First-principles data

* a-WO3 (4.1 OH/nm², model of W native oxide) vs. a-SiO2 (4.1 OH/nm²), initial uptake of (benzene)(1,3-cyclohexadiene)ruthenium with no inhibitor, 10 Pa precursor partial pressure: transition-state theory on rev-vdW-DF2//r2SCAN+rVV10 (no better than guessing on published processes) (remark: this method missed its lab check on sticking probabilities; first steps on ideal surfaces, not a film's selectivity; one patch of a glass that a learned potential made; the limits are for a further step that takes 1 s or no time; the slab has a lower form; this approach missed its lab check on selectivity; uptake on SiO2 may be too low; uptake on oxidised W may be too low) log₁₀ of uptake rate on oxidized W over SiO2 (lower limit, 150 °C) -7.2, log₁₀ of uptake rate on oxidized W over SiO2 (lower limit, 250 °C) -8.5, log₁₀ of uptake rate on oxidized W over SiO2 (lower limit, 350 °C) -9.0, upper end of the estimated range of log10 of the oxidized W to SiO2 uptake rate ratio at 150 °C 6.0, upper end of the estimated range of log10 of the oxidized W to SiO2 uptake rate ratio at 250 °C 7.9, upper end of the estimated range of log10 of the oxidized W to SiO2 uptake rate ratio at 350 °C 9.0
* gas-phase ion-pair formation e⁻ + Mo(NCMe) → Mo⁻ + MeCN⁺ + e⁻, NCMe: acetonitrile: ωB97M-V//ωB97X-D3(BJ) (remark: not checked against measurements) thermodynamic threshold energy at 0 K 11.83 eV
* NH2 adsorbed on bare Pt(111), coverage 0.94 per nm², intact: vdW-DF2 shortest interfacial N-Pt bond, adsorbate N to substrate Pt 2.13 Å
* 0.5 ML O(3-fold hollow)/Mo(110)-(2×1), surface Mo atom (bonded to O and 10 Mo, and to O of the adsorbate; 1.1 Å below the adsorbate-free surface's top heavy atom) beside intact adsorbed iPrOH, adsorbed at a surface density of 0.89 × 10¹⁴ per cm²: r2SCAN ΔSCF on r2SCAN+rVV10 geometries binding energy of the Mo 3d5/2 photoemission line (zero at the Fermi level, calibrated using one measured line) 228.19 eV, Mo 3d5/2 core-level shift with respect to the substrate line 0.30 eV, ΔBE_initial(Mo 3d5/2) vs. substrate peak 0.43 eV, ΔBE_final(Mo 3d5/2) vs. substrate peak -0.13 eV
* monoclinic HfO2 [P21/c], interstitial B, charge +2, spin 1/2, about C1 symmetry, nucleus: Hf with 7 O at 2.01 to 2.32 Å, 4.5 Å from the atom with the most spin: PBEsol on HSE06 geometries (remark: this charge is never the stable one; the isotropic part lacks core polarization) Hf-177 isotropic HFCC 27.5 MHz, ¹⁷⁷Hf dipolar HFC A_dip (A∥ = A_iso + 2A_dip) 1.16 MHz
* gas-phase dissociative ionization e⁻ + AcOtBu → tBu⁺ + OAc + 2 e⁻, parent molecule: tert-butyl acetate: r2SCAN-D4//ωB97X-D3(BJ) thermodynamic threshold energy at 0 K 9.95 eV
* potassium interstitial in amorphous SiBCN with 8% hydrogen, in charge state +1, EF = (E_VBM + E_CBM)/2, averaged over the most favourable site per cell: HSE06 on r2SCAN geometries (remark: not checked against measurements; the glass is a bond-switching model; the guest binds to a flaw of the glass in some cells; the glass settled further in some cells) E_sol vs. isolated K atom -2.47 eV
* Al3Ti [I4/mmm, #139], Ga diffusion via vacancies, Al-site substitutional–vacancy pair, vacancy also on the Al site: optB86b-vdW on r2SCAN geometries (remark: the same calculation in r2SCAN missed its lab check; an upper bound) Q at fixed vacancy concentration 0.77 eV
* OH-terminated SiO2(101) (α-cristobalite, single silanols, 4.9 OH nm⁻²), etch step (*O)3Zr(OH) + HF(g) → (*O)3ZrF + H2O(g) (HF replacing OH; Zr in place of the reacting Si atom), 1.63 nm² surface cell: r2SCAN+rVV10 (remark: this method missed its lab check on barriers; a barrierless path may exist; a higher saddle may lie on the way; the saddle covers only a later part of the step) activation energy relative to the start of the reaction path 0.40 eV, energy of the transition state with respect to the infinitely separated reactants -1.21 eV, max(E_later − E_earlier) over all pairs of states on the reaction pathway, desorption included 1.09 eV
* cubic BAs [F-43m], La on B's site: DD-RSH-CAM highest stable charge state 1 e, lowest stable charge state 0.00 e
* gaseous TiF4(CO), name: carbonyltetrafluorotitanium: ωB97X-D3(BJ) zero-point vibrational energy (ZPVE) 0.445 eV, lowest harmonic frequency 60 cm⁻¹, highest normal-mode frequency (harmonic) 2285 cm⁻¹
* gaseous CF3CF2CCCF2: ωB97M-V//ωB97X-D3(BJ) (remark: not checked against measurements) adiabatic ionisation energy 8.56 eV
* Co-for-Ru substitution at the Σ5 (310)[001] symmetric tilt grain boundary in RuAl of CsCl type, 1 solute atom per 0.84 nm²: RPBE (remark: not checked against measurements) min E_seg vs. substitutional solute in bulk RuAl (E_seg < 0: segregation favored) 0.14 eV
* gaseous InMe2(NHMe)⁻, doublet, anion of: dimethyl(methylamido)indium: ωB97X-D3(BJ) central atom–ligand distance d(In–C) 2.219 Å, r(In-N) 2.139 Å, C–In–C interatomic angle 113 °, θ(C–In–N) 105 °
* an adlayer of atomic F on N-terminated ε-TaN(10-11), 1.12 nm² cell: optB88-vdW//rev-vdW-DF2 (remark: not checked against measurements; the surface itself rearranges; at best metastable in rev-vdW-DF2; lies above a mixture of thinner and denser layers in rev-vdW-DF2; may be far too high, as forms that rebuild the surface were set aside) average formation energy per adsorbate at a coverage of 18.8 nm⁻², relative to gas-phase F2 -3.62 eV
* polar orthorhombic (Pca2_1) Hf0.5Zr0.5O2, La on 3.12% of cation sites, Y on 3.12% of cation sites, compensating O vacancies on 1.56% of O sites, zero stress, single Hf15Zr15LaYO63 SQS cell, homogeneous polarization switching with polar and spacer layers interchanged: r²SCAN (remark: the same calculation in r2SCAN+rVV10 missed its lab check; another path to the same state is lower; real films switch at far lower fields) Ec (intrinsic, max. path slope, forward) 13.3 MV/cm, backward-switching intrinsic Ec, from the steepest gradient of the energy–polarization path 11.5 MV/cm